2H-SiC (P63mc), (10-10) surface, 10.7 Å film, hydrogen-capped | PET-OMAD-S (machine-learned potential) | surface energy relative to the bulk and H2 molecules -0.027 J/m²
AlBNSb (R3m), Ge substituting for Al, 1 in 7 | DFT-PBE | density of states within about 0.4 eV of the Fermi level 0.123 states/eV per atom
MgZnTe2 (R3m), (11-20) surface, 8.8 Å film | HSE06@PBE | electron affinity 3.09 eV
VSnSe4 (P2/m), sheet, 2 layers | DFT (LDA) | work function 5.60 eV
orthorhombic Cd₄S₃Te (Pmm2) | DFT-PBEsol | bulk modulus 56 GPa
monoclinic Ge₃Si₃N₈ (Pm) | DFT-PBE | mean distance from Ge to its 4 nearest neighbours 1.843 Å
tetragonal Pb₄TeSSe₂ (I4/mmm) | LAK | mean electron mass 0.18 electron masses
(010)-oriented orthorhombic PbSi₂Ge₃ surface (Imm2), thickness t = 18.3 Å | DFT-PBE (remark: doubtful: it includes the strain energy of another functional's geometry) | surface energy 0.92 J/m²
KNa2SbS4 (I-42m) | DFT-r2SCAN | mean electronic relative permittivity 4.050 | long-wavelength refractive index (mean over directions) 2.012 | birefringence (extraordinary less ordinary index) -0.010
hexagonal HfMoN₂ (P-6m2), vanadium atom occupying a molybdenum lattice site, 25% V doping | DFT-PBEsol | density of states within about 0.4 eV of the Fermi level 0.543 states/eV per atom
(100)-oriented orthorhombic TiSi surface (Cmmm), thickness t = 3.6 Å | DFT (LDA) | work function 3.97 eV
(100)-oriented tetragonal LaNi₂P₂ surface (I4/mmm), thickness t = 8.0 Å | DFT (LDA) | density of states within about 0.2 eV of the Fermi level 0.680 states/eV per atom
monoclinic Hf₂S₃Se (Cm), 2D sheet, 1L | r2SCAN+D3(BJ) | electron affinity 5.07 eV
Y2Zr2O7 (Fd-3m) | DFT-r2SCAN | energy of formation -3.84 eV per atom [expt.: Y2Zr2O7 (Fm-3m): formation enthalpy = -985.18 kcal/mol, or -3.8838 eV/atom (298 K)]
monoclinic Ga₄SSe₃ (Cm) | PET-OMat-S+D3(BJ) (machine-learned potential) | volume 23.7 Å³ per atom
hexagonal Cd₂Mn₃O₈ (P6₃mc) | PBEsol+U | largest spin moment on one atom 3.175 μB